r²SCAN predicts that an O atom (bonded to 4 In; 2.95 Å from the defect) at interstitial H (charge +1; as a hydroxyl; nearest metals In at 2.6 Å, In at 2.7 Å, In at 2.7 Å, Zn at 2.9 Å and Ga at 2.9 Å) in a-In–Ga–Zn–O with cation ratio In:Ga:Zn = 5:1:6 (remark: not checked against measurements; a learned potential made the glass; includes a lasting rearrangement of the glass; without the cell's charged background, about 0.2 eV higher per unit of positive charge; with the core hole its sign may differ) has an initial-state O 1s core-level shift (CLS) from the mean O binding energy in the defect-free film of 0.13 eV and a ΔEB(O 1s, initial state) with respect to the same site in the defect-free cell of 0.07 eV.
r²SCAN predicts that an extra Ni atom in densified amorphous SiO2 (charge +3, mean over cells' lowest sites) (remark: the glass is a bond-switching model; charge or spin leaves the guest in some cells; an electronic state is unsure) has a net Bader charge of Ni of 1.42 e and a total magnetic moment of 3 μ_B.
G0W0@ωB97X-D3(BJ)//ωB97X-D3(BJ) gives gaseous GaH3(OMe2) (name: (dimethyl ether)trihydridogallium) (remark: not checked against measurements) a binding energy of the occupied level numbered 2 from the HOMO, degenerate sets counted once of 11.8 eV, a binding energy of the occupied level numbered 3 from the HOMO, degenerate sets counted once of 13.2 eV, a binding energy of the occupied level numbered 4 from the HOMO, degenerate sets counted once of 14.6 eV, a binding energy of the occupied level numbered 5 from the HOMO, degenerate sets counted once of 14.7 eV, a binding energy of the occupied level numbered 6 from the HOMO, degenerate sets counted once of 15.2 eV and a binding energy of the occupied level numbered 7 from the HOMO, degenerate sets counted once of 17.4 eV.
r2SCAN+rVV10 predicts that the band of the symmetric Si-Cl stretch of Cl bonded to Si (mixed with the Si-Si stretch of Si bonded to three Cl and Si; the highest in wavenumber of 3 such; one mode per cell) at the reacting site before the step O-H* + O-Si(SiCl3)Cl2* → (O)2Si(SiCl3)Cl* + HCl (earlier: Si2Cl6 binds at O-H and loses Cl as HCl; SiCl3 = trichlorosilyl) on a-InGaZnO4 (6.9 OH/nm²) (1.2 nm² cell) (remark: not checked against measurements; one small patch, and a learned potential made the glass) has a surface-normal component of the infrared intensity per cell of 4.1 km/mol.